Simulation summary

antiperovskite Ba₃SnO (110), half a layer of Ba termination above BaSnO by r2SCAN+rVV10 → vacuum work function 1.70 eV
Ga₂GeTe (110) (I-42d, #122), Ga termination above GeTe, from the bulk band edges by HSE → ionization potential (IP) 4.92 eV
K₂CrO₄ (100) (Pnma, #62), K termination above 3 O, Cr and KO, from the bulk band edges by r²SCAN → EA 3.27 eV
LaSb₃O₉ (110) (Cmcm, #63), half a layer of O termination above half a layer of Sb, half a layer of O and 2 O, from the bulk band edges by r²SCAN → EA 5.13 eV
bulk 2H-WSe₂, diffusion of interstitial Sn, doubly positive by HSE (remark: r2SCAN's barrier changed by -0.26 eV from the smaller supercell to the larger, so it may not be converged in the cell's size) → migration barrier within the (0 0 1) plane 1.25 eV
HgZnS2 (P-4m2), Zn vacancy by HSE (remark: further charges may be stable) → (2+/4+) thermodynamic transition level above the valence band edge 0.31 eV, (2+/4+) thermodynamic transition level below the conduction band edge 1.23 eV, (2−/2+) thermodynamic transition level above the valence band edge 0.69 eV, (2−/2+) thermodynamic transition level below the conduction band edge 0.84 eV
hexagonal La2O3 (P-3m1), N on O's site next to a vacancy of La by r²SCAN (remark: N_O(+4) may not be converged) → pair binding energy ((N_O-V_La) (q = +1) formed from N_O (q = +4) + V_La (q = -3), > 0 is attractive) 3.65 eV
WSeS (P-6m2), Nb on W's site, site 1a at 0 0 0 by r2SCAN+rVV10 with HSE06 band edges (remark: further charges may be stable) → acceptor ionization energy (−/0) 0.09 eV, (−/0) thermodynamic transition level below the conduction band edge 1.09 eV
ordered Hf₀.₅Zr₀.₅O₂ (Pc, #7), V_Zr–Hᵢ pair, ordered alloy phase by HSE → metastable (2−/−) thermodynamic transition level above the valence band edge 1.98 eV, metastable (2−/−) thermodynamic transition level below the conduction band edge 3.60 eV, metastable (3−/2−) thermodynamic transition level above the valence band edge 1.38 eV, metastable (3−/2−) thermodynamic transition level below the conduction band edge 4.20 eV
rutile SnO2 (P42/mnm), Zn on Sn's site next to Zn on Sn's site by HSE (remark: the host may rearrange around Zn_Sn–Zn_Sn(0); the host may rearrange around Zn_Sn–Zn_Sn(-1)) → acceptor ionization energy (−/0) 1.27 eV, (−/0) thermodynamic transition level below the conduction band edge 1.57 eV
ZrTi2O6 (Cm), (010) surface, ending in ZrTi2O6 over ZrTi2O6, from the bulk band edges by r²SCAN → EA 3.65 eV
ferroelectric orthorhombic HfO₂, Al_Hf–La_Hf pair by HSE (remark: the host may rearrange around Al_Hf–La_Hf(+1); shallow levels aren't counted) → most positive stable charge state 1 e